Relaxed structures from a DFT study of Ni on Al's site at the 1/2⟨110⟩ 60° dislocation in Al (Fm-3m)

They can include metastable forms and reference structures, such as a clean host or a free molecule. Learned potentials proposed many of the starting structures, and made any amorphous part.

The defect in the dipole's cell (Al629Ni), relaxed in PBEsol with the first 429 atoms held:
630
Lattice="43.3893 0 -0.7098 1.2841 27.7781 0.7352 0 0 8.5178" pbc="T T T"
Al 42.283 10.453 -0.291
Al 39.009 12.646 -0.262
Al 24.313 5.518 -0.17
Al 40.767 8.048 -0.192
Al 37.442 10.248 -0.186
Al 34.174 12.468 -0.155
Al 36.067 0.99 -0.058
Al 32.639 3.179 -0.118
Al 37.671 3.33 -0.068
Al 29.294 5.449 -0.14
Al 34.268 5.519 -0.109
Al 39.254 5.678 -0.104
Al 26.018 7.792 -0.125
Al 30.944 7.769 -0.119
Al 21.109 7.94 -0.125
Al 35.867 7.873 -0.133
Al 27.684 10.086 -0.096
Al 32.569 10.109 -0.125
Al 22.811 10.21 -0.08
Al 41.154 1.187 -0.003
Al 42.734 3.523 -0.03
Al 2.209 8.272 0.344
Al 3.698 10.674 0.251
Al 0.896 5.864 0.652
Al 2.873 1.386 0.794
Al 4.491 3.717 0.83
Al 39.265 24.295 0.781
Al 44.328 24.488 0.819
Al 40.845 26.63 0.753
Al 41.233 19.77 0.943
Al 42.745 22.14 0.854
Al 8.019 1.49 0.991
Al 42.991 15.171 1.014
Al 39.718 17.365 1.043
Al 13.153 1.408 1.09
Al 9.747 3.768 1.118
Al 6.125 5.994 1.135
Al 41.42 12.756 1.096
Al 38.171 14.949 1.142
Al 14.944 3.61 1.175
Al 21.814 5.596 1.242
Al 43.195 8.152 1.166
Al 39.868 10.345 1.187
Al 36.594 12.546 1.214
Al 35.153 3.246 1.332
Al 26.805 5.466 1.262
Al 31.78 5.468 1.298
Al 36.758 5.592 1.316
Al 16.768 5.804 1.251
Al 41.759 5.77 1.322
Al 11.492 6.012 1.274
Al 28.48 7.762 1.299
Al 33.406 7.808 1.298
Al 23.559 7.853 1.292
Al 18.676 8.045 1.302
Al 38.322 7.954 1.264
Al 13.914 8.303 1.338
Al 25.244 10.131 1.331
Al 30.127 10.079 1.312
Al 35.008 10.167 1.269
Al 38.609 1.086 1.392
Al 40.196 3.424 1.367
Al 9.278 8.399 1.398
Al 20.391 10.314 1.353
Al 15.6 10.571 1.396
Al 17.28 12.84 1.433
Al 10.841 10.766 1.463
Al 12.485 13.056 1.479
Al 14.131 15.335 1.505
Al 9.285 15.421 1.545
Al 15.8 17.611 1.541
Al 2.543 26.828 1.519
Al 4.59 8.361 1.597
Al 6.091 10.733 1.584
Al 7.673 13.087 1.55
Al 4.438 15.35 1.617
Al 1.169 17.57 1.647
Al 6.042 17.709 1.586
Al 10.927 17.733 1.557
Al 2.744 19.945 1.594
Al 12.593 20.028 1.586
Al 7.667 20.05 1.58
Al 4.342 22.299 1.57
Al 14.298 22.302 1.631
Al 9.317 22.37 1.6
Al 5.97 24.639 1.578
Al 7.621 26.969 1.622
Al 2.851 12.971 1.67
Al 10.992 24.67 1.651
Al 12.698 26.944 1.728
Al 1.298 10.569 1.763
Al 1.9 3.621 2.147
Al 38.295 26.529 2.14
Al 0.314 1.288 2.159
Al 3.465 5.945 2.217
Al 41.802 24.394 2.223
Al 43.389 26.731 2.198
Al 5.437 1.463 2.298
Al 43.678 19.864 2.326
Al 40.24 22.048 2.268
Al 7.12 3.751 2.441
Al 43.83 12.869 2.449
Al 42.132 17.473 2.403
Al 38.805 19.665 2.425
Al 15.714 1.298 2.523
Al 10.59 1.477 2.476
Al 42.283 10.453 2.548
Al 40.58 15.061 2.495
Al 37.313 17.248 2.538
Al 17.508 3.488 2.596
Al 12.357 3.721 2.583
Al 40.767 8.048 2.648
Al 39.009 12.646 2.577
Al 35.76 14.847 2.631
Al 32.639 3.179 2.722
Al 29.294 5.449 2.7
Al 24.312 5.518 2.669
Al 34.268 5.519 2.73
Al 19.304 5.694 2.663
Al 39.254 5.678 2.736
Al 14.176 5.92 2.684
Al 8.78 6.023 2.666
Al 26.018 7.792 2.714
Al 30.943 7.769 2.72
Al 21.109 7.94 2.714
Al 35.867 7.873 2.706
Al 16.274 8.166 2.736
Al 27.684 10.086 2.743
Al 32.569 10.109 2.714
Al 37.442 10.248 2.653
Al 34.174 12.468 2.684
Al 36.067 0.99 2.781
Al 41.154 1.187 2.837
Al 37.671 3.33 2.771
Al 42.734 3.523 2.809
Al 11.592 8.408 2.785
Al 22.811 10.21 2.76
Al 17.988 10.436 2.791
Al 13.221 10.698 2.846
Al 19.672 12.708 2.832
Al 6.946 8.365 2.88
Al 8.466 10.761 2.934
Al 14.886 12.964 2.875
Al 10.078 13.096 2.929
Al 16.541 15.235 2.907
Al 11.711 15.399 2.942
Al 5.264 13.044 3.023
Al 6.861 15.402 2.995
Al 3.602 17.651 3.031
Al 8.484 17.739 2.988
Al 13.367 17.689 2.969
Al 5.204 20.01 3.003
Al 15.051 19.967 3.008
Al 10.131 20.057 3.002
Al 1.852 22.226 2.984
Al 6.83 22.35 3.002
Al 11.806 22.353 3.037
Al 3.457 24.572 2.968
Al 8.481 24.676 3.034
Al 5.082 26.911 2.983
Al 3.698 10.674 3.091
Al 2.017 15.271 3.087
Al 13.506 24.626 3.097
Al 10.161 26.978 3.105
Al 2.209 8.272 3.184
Al 15.237 26.868 3.173
Al 0.896 5.864 3.491
Al 2.873 1.386 3.633
Al 39.265 24.295 3.62
Al 40.845 26.63 3.592
Al 4.491 3.717 3.669
Al 42.745 22.14 3.694
Al 44.328 24.488 3.658
Al 8.019 1.49 3.83
Al 41.233 19.77 3.782
Al 13.153 1.408 3.929
Al 41.42 12.756 3.935
Al 42.991 15.171 3.853
Al 39.718 17.365 3.882
Al 14.944 3.61 4.014
Al 9.747 3.768 3.958
Al 6.125 5.994 3.974
Al 43.195 8.152 4.005
Al 39.868 10.345 4.027
Al 38.171 14.949 3.981
Al 26.805 5.466 4.102
Al 31.78 5.468 4.137
Al 21.814 5.596 4.082
Al 16.768 5.804 4.09
Al 11.492 6.012 4.114
Al 28.48 7.762 4.138
Al 33.406 7.808 4.137
Al 23.559 7.853 4.131
Al 18.676 8.045 4.142
Al 38.322 7.954 4.104
Al 35.008 10.167 4.108
Al 36.594 12.546 4.053
Al 38.609 1.086 4.231
Al 35.153 3.246 4.171
Al 40.196 3.424 4.206
Al 36.758 5.592 4.155
Al 41.759 5.77 4.161
Al 13.914 8.303 4.177
Al 9.278 8.399 4.238
Al 25.244 10.131 4.17
Al 30.127 10.079 4.152
Al 20.391 10.314 4.192
Al 15.6 10.571 4.235
Al 10.841 10.766 4.302
Al 17.28 12.84 4.272
Al 12.485 13.056 4.318
Al 14.131 15.335 4.344
Al 4.59 8.361 4.436
Al 6.091 10.733 4.423
Al 7.673 13.087 4.389
Al 9.285 15.421 4.384
Al 15.8 17.611 4.38
Al 6.042 17.709 4.425
Al 10.927 17.733 4.397
Al 2.744 19.945 4.433
Al 12.593 20.028 4.425
Al 7.667 20.05 4.419
Al 4.342 22.299 4.409
Al 9.317 22.37 4.44
Al 5.97 24.639 4.417
Al 2.543 26.828 4.358
Al 2.851 12.971 4.509
Al 4.438 15.35 4.456
Al 1.169 17.57 4.487
Al 14.298 22.302 4.47
Al 10.992 24.67 4.49
Al 7.621 26.969 4.461
Al 1.298 10.569 4.602
Al 12.698 26.944 4.567
Al 0.314 1.288 4.998
Al 1.9 3.621 4.986
Al 38.295 26.529 4.98
Al 43.389 26.731 5.037
Al 5.437 1.463 5.137
Al 3.465 5.945 5.056
Al 40.24 22.048 5.107
Al 41.802 24.394 5.062
Al 42.132 17.473 5.243
Al 43.678 19.864 5.165
Al 10.59 1.477 5.316
Al 7.12 3.751 5.281
Al 43.83 12.869 5.289
Al 40.58 15.061 5.334
Al 38.805 19.665 5.265
Al 15.714 1.298 5.362
Al 17.508 3.488 5.436
Al 12.357 3.721 5.422
Al 42.283 10.453 5.387
Al 39.009 12.646 5.417
Al 37.313 17.248 5.377
Al 29.294 5.449 5.539
Al 24.312 5.518 5.508
Al 19.304 5.694 5.502
Al 14.176 5.92 5.523
Al 8.78 6.023 5.506
Al 35.867 7.873 5.545
Al 40.767 8.048 5.487
Al 37.442 10.248 5.493
Al 34.174 12.468 5.523
Al 35.76 14.847 5.471
Al 36.067 0.99 5.62
Al 32.639 3.179 5.561
Al 37.671 3.33 5.61
Al 42.734 3.523 5.648
Al 34.268 5.519 5.57
Al 39.254 5.678 5.575
Al 26.018 7.792 5.553
Al 30.944 7.769 5.56
Al 21.109 7.94 5.553
Al 16.274 8.166 5.576
Al 11.592 8.408 5.624
Al 27.684 10.086 5.582
Al 32.569 10.109 5.554
Al 22.811 10.21 5.599
Al 17.988 10.436 5.63
Al 41.154 1.187 5.676
Al 6.946 8.365 5.72
Al 13.221 10.698 5.685
Al 19.672 12.708 5.671
Al 14.886 12.964 5.714
Al 16.541 15.235 5.746
Al 8.466 10.761 5.773
Al 10.078 13.096 5.768
Al 6.861 15.402 5.835
Al 11.711 15.399 5.781
Al 8.484 17.739 5.827
Al 13.367 17.689 5.809
Al 5.204 20.01 5.842
Al 15.051 19.967 5.847
Al 10.131 20.057 5.841
Al 1.852 22.226 5.823
Al 6.83 22.35 5.841
Al 3.457 24.572 5.807
Al 5.082 26.911 5.823
Al 3.698 10.674 5.93
Al 5.264 13.044 5.863
Al 2.017 15.271 5.926
Al 3.602 17.651 5.871
Al 11.806 22.353 5.877
Al 13.506 24.626 5.936
Al 8.481 24.676 5.873
Al 10.161 26.978 5.945
Al 2.209 8.272 6.023
Al 15.237 26.868 6.012
Al 0.896 5.864 6.33
Al 40.845 26.63 6.432
Al 2.873 1.386 6.472
Al 4.491 3.717 6.508
Al 42.745 22.14 6.533
Al 39.265 24.295 6.459
Al 44.328 24.488 6.497
Al 41.233 19.77 6.622
Al 8.019 1.49 6.669
Al 42.991 15.171 6.692
Al 39.718 17.365 6.722
Al 13.153 1.408 6.769
Al 9.747 3.768 6.797
Al 6.125 5.994 6.814
Al 43.195 8.152 6.845
Al 41.42 12.756 6.775
Al 38.171 14.949 6.82
Al 14.944 3.61 6.853
Al 26.805 5.466 6.941
Al 21.814 5.596 6.921
Al 16.768 5.804 6.929
Al 38.322 7.954 6.943
Al 35.008 10.167 6.948
Al 39.868 10.345 6.866
Al 36.594 12.546 6.893
Al 35.153 3.246 7.01
Al 40.196 3.424 7.046
Al 31.78 5.468 6.976
Al 36.758 5.592 6.995
Al 41.759 5.77 7
Al 11.493 6.012 6.953
Al 28.48 7.762 6.977
Al 33.406 7.808 6.976
Al 23.559 7.853 6.971
Al 18.676 8.045 6.981
Al 13.914 8.303 7.016
Al 25.244 10.131 7.01
Al 30.127 10.079 6.991
Al 20.391 10.314 7.032
Al 38.609 1.086 7.071
Al 9.278 8.399 7.077
Al 15.6 10.571 7.074
Al 10.841 10.766 7.142
Al 17.28 12.84 7.112
Al 7.673 13.087 7.228
Al 12.485 13.056 7.157
Al 14.131 15.335 7.183
Al 9.285 15.421 7.223
Al 15.8 17.611 7.219
Al 10.927 17.733 7.236
Al 4.342 22.299 7.248
Al 2.543 26.828 7.197
Al 4.59 8.361 7.275
Al 6.091 10.733 7.262
Al 2.851 12.971 7.348
Al 4.438 15.35 7.295
Al 1.169 17.57 7.326
Al 6.042 17.709 7.265
Al 2.744 19.945 7.273
Al 12.593 20.028 7.264
Al 7.667 20.05 7.258
Al 14.298 22.302 7.31
Al 9.317 22.37 7.279
Al 5.97 24.639 7.256
Al 10.992 24.67 7.33
Al 7.621 26.969 7.301
Al 1.298 10.569 7.442
Al 12.698 26.944 7.406
Al 0.314 1.288 7.838
Al 1.9 3.621 7.826
Al 38.295 26.529 7.819
Al 3.465 5.945 7.895
Al 40.24 22.048 7.947
Al 41.802 24.394 7.901
Al 43.389 26.731 7.876
Al 5.437 1.463 7.977
Al 43.678 19.864 8.005
Al 7.12 3.751 8.12
Al 43.83 12.869 8.128
Al 42.132 17.473 8.082
Al 38.805 19.665 8.104
Al 15.714 1.298 8.202
Al 10.59 1.477 8.155
Al 40.58 15.061 8.174
Al 37.313 17.248 8.217
Al 17.508 3.488 8.275
Al 12.357 3.721 8.262
Al 19.304 5.694 8.341
Al 8.78 6.023 8.345
Al 35.76 14.847 8.31
Al 14.176 5.92 8.362
Al 16.274 8.166 8.415
Al 11.592 8.408 8.464
Al 17.988 10.436 8.47
Al 13.221 10.698 8.524
Al 19.672 12.708 8.511
Al 6.946 8.365 8.559
Al 8.466 10.761 8.613
Al 14.886 12.964 8.553
Al 10.078 13.096 8.607
Al 16.541 15.235 8.586
Al 11.711 15.399 8.621
Al 13.367 17.689 8.648
Al 3.457 24.572 8.647
Al 5.264 13.044 8.702
Al 6.861 15.402 8.674
Al 3.602 17.651 8.71
Al 8.484 17.739 8.667
Al 5.204 20.01 8.681
Al 15.051 19.967 8.687
Al 10.131 20.057 8.68
Al 1.852 22.226 8.663
Al 6.83 22.35 8.681
Al 11.806 22.353 8.716
Al 8.481 24.676 8.713
Al 5.082 26.911 8.662
Al 2.017 15.271 8.766
Al 13.506 24.626 8.776
Al 10.161 26.978 8.784
Al 15.237 26.868 8.852
Al 25.91 0.837 -0.267
Al 20.825 1.062 -0.307
Al 30.961 0.823 -0.159
Al 27.615 3.139 -0.188
Al 22.588 3.27 -0.234
Al 29.321 12.404 -0.083
Al 30.934 14.73 -0.088
Al 24.483 12.495 -0.044
Al 26.13 14.791 -0.017
Al 29.384 19.393 0.061
Al 24.713 19.57 0.131
Ni 26.432 21.845 0.201
Al 28.565 23.711 0.31
Al 23.572 24.236 0.287
Al 32.56 21.815 0.352
Al 25.428 26.392 0.362
Al 30.525 26.252 0.476
Al 34.15 24.109 0.636
Al 35.742 26.439 0.668
Al 37.718 21.954 0.811
Al 23.374 0.945 1.125
Al 18.27 1.181 1.109
Al 36.407 19.545 1.115
Al 28.43 0.81 1.193
Al 25.11 3.183 1.203
Al 20.054 3.374 1.179
Al 34.918 17.139 1.211
Al 33.525 0.911 1.317
Al 30.122 3.132 1.266
Al 31.748 12.415 1.306
Al 33.346 14.769 1.277
Al 26.898 12.428 1.358
Al 22.076 12.595 1.393
Al 28.526 14.743 1.372
Al 23.74 14.881 1.428
Al 30.151 17.05 1.369
Al 31.697 19.427 1.412
Al 18.944 15.115 1.469
Al 25.414 17.194 1.453
Al 20.627 17.39 1.513
Al 27.044 19.609 1.461
Al 22.349 19.67 1.567
Al 17.5 19.878 1.586
Al 29.965 21.767 1.62
Al 24.37 21.896 1.623
Al 19.293 22.124 1.638
Al 26.131 24.055 1.666
Al 21.068 24.343 1.711
Al 16.022 24.549 1.695
Al 27.986 26.257 1.798
Al 22.872 26.531 1.782
Al 17.778 26.763 1.767
Al 31.547 24.067 1.878
Al 33.181 26.362 2.009
Al 35.158 21.872 2.093
Al 36.713 24.199 2.157
Al 20.826 1.061 2.535
Al 25.913 0.847 2.568
Al 27.617 3.137 2.649
Al 22.59 3.268 2.606
Al 30.982 0.844 2.682
Al 32.525 17.075 2.719
Al 34.032 19.45 2.7
Al 29.32 12.407 2.757
Al 24.483 12.497 2.797
Al 30.934 14.73 2.753
Al 26.131 14.792 2.818
Al 27.766 17.124 2.827
Al 21.339 14.986 2.868
Al 23.021 17.263 2.908
Al 18.221 17.504 2.949
Al 29.333 19.437 2.888
Al 27.173 21.88 2.867
Al 24.705 19.514 2.972
Al 19.932 19.773 2.998
Al 21.811 22.023 3.059
Al 16.792 22.223 3.058
Al 28.91 24.032 3.143
Al 23.65 24.197 3.128
Al 18.545 24.448 3.124
Al 32.511 21.814 3.201
Al 25.446 26.393 3.209
Al 20.327 26.651 3.192
Al 30.593 26.31 3.309
Al 34.126 24.102 3.478
Al 35.735 26.435 3.508
Al 37.717 21.955 3.651
Al 18.27 1.182 3.948
Al 28.441 0.818 4.035
Al 23.38 0.94 3.966
Al 25.112 3.178 4.044
Al 20.053 3.375 4.017
Al 34.916 17.14 4.049
Al 36.408 19.545 3.955
Al 30.125 3.137 4.107
Al 31.747 12.416 4.145
Al 33.347 14.769 4.116
Al 33.524 0.906 4.158
Al 26.9 12.433 4.198
Al 22.074 12.59 4.232
Al 28.525 14.753 4.209
Al 30.143 17.063 4.202
Al 23.737 14.878 4.266
Al 18.943 15.112 4.308
Al 25.412 17.16 4.301
Al 31.666 19.437 4.25
Al 20.631 17.389 4.352
Al 27.027 19.561 4.364
Al 22.34 19.665 4.408
Al 17.502 19.879 4.426
Al 29.823 21.781 4.467
Al 24.482 21.893 4.452
Al 19.292 22.126 4.478
Al 26.284 24.061 4.532
Al 21.086 24.342 4.544
Al 16.022 24.549 4.534
Al 22.89 26.523 4.617
Al 17.778 26.764 4.606
Al 31.498 24.049 4.719
Al 28.019 26.305 4.653
Al 35.155 21.873 4.93
Al 33.169 26.351 4.85
Al 36.711 24.2 4.996
Al 25.919 0.837 5.42
Al 20.827 1.063 5.369
Al 22.59 3.269 5.445
Al 30.98 0.841 5.522
Al 27.617 3.136 5.491
Al 34.027 19.452 5.532
Al 29.319 12.407 5.595
Al 24.483 12.495 5.635
Al 30.934 14.732 5.589
Al 32.522 17.076 5.555
Al 26.132 14.786 5.663
Al 21.338 14.986 5.707
Al 27.769 17.111 5.677
Al 29.332 19.424 5.748
Al 23.021 17.262 5.753
Al 18.221 17.505 5.787
Al 24.704 19.519 5.805
Al 19.933 19.775 5.84
Al 21.813 22.023 5.883
Al 16.791 22.223 5.898
Al 32.5 21.814 6.03
Al 27.127 21.888 6.017
Al 28.893 24.026 6.016
Al 23.651 24.204 5.957
Al 18.547 24.448 5.959
Al 25.458 26.385 6.048
Al 20.325 26.652 6.029
Al 30.583 26.304 6.158
Al 34.109 24.097 6.321
Al 35.728 26.431 6.349
Al 37.721 21.953 6.489
Al 23.377 0.944 6.802
Al 18.27 1.182 6.787
Al 36.407 19.544 6.791
Al 28.433 0.809 6.877
Al 30.123 3.132 6.947
Al 25.111 3.183 6.883
Al 20.055 3.374 6.857
Al 34.917 17.138 6.887
Al 33.519 0.905 6.998
Al 26.899 12.428 7.037
Al 31.747 12.415 6.984
Al 33.346 14.769 6.955
Al 30.148 17.053 7.044
Al 22.075 12.594 7.072
Al 28.527 14.743 7.051
Al 23.739 14.877 7.105
Al 18.944 15.115 7.148
Al 25.414 17.18 7.145
Al 31.691 19.422 7.082
Al 20.628 17.39 7.19
Al 22.349 19.671 7.248
Al 27.038 19.572 7.264
Al 17.5 19.878 7.266
Al 29.892 21.751 7.31
Al 24.371 21.904 7.288
Al 19.292 22.124 7.317
Al 26.16 24.045 7.418
Al 21.068 24.343 7.378
Al 16.022 24.549 7.373
Al 22.87 26.536 7.449
Al 17.778 26.763 7.445
Al 28.008 26.24 7.517
Al 31.481 24.044 7.575
Al 33.159 26.348 7.692
Al 35.169 21.87 7.766
Al 36.715 24.2 7.831
Al 32.528 17.07 8.397
Al 34.037 19.444 8.371
Al 21.341 14.991 8.547
Al 27.77 17.108 8.516
Al 23.021 17.267 8.587
Al 18.221 17.507 8.627
Al 19.942 19.778 8.678
Al 21.825 22.028 8.73
Al 16.789 22.224 8.737
Al 18.546 24.448 8.801
Al 20.319 26.655 8.869
